Computed values

crystal & case & method & remark & shortest distance from the molecule's H to the surface's W [Å] & shortest distance from the molecule's Si to the surface's W [Å] & height of the precursor's Si above the undisturbed layer's top heavy atom [Å] & net Bader charge of the adsorbed molecule [e] \\
\hline
bare W(110) & (diisopropylamino)silane adsorbed on a full inhibitor layer of (dimethylamino)trimethylsilane (bound by SiMe3(NMe2) → SiC5H14N* + ½ H2; 2.0 per nm²), 1.48 nm² cell & r²SCAN+rVV10 & the inhibitors move aside, over an unknown barrier & 1.82 & 2.59 & -2.7 & -0.75 \\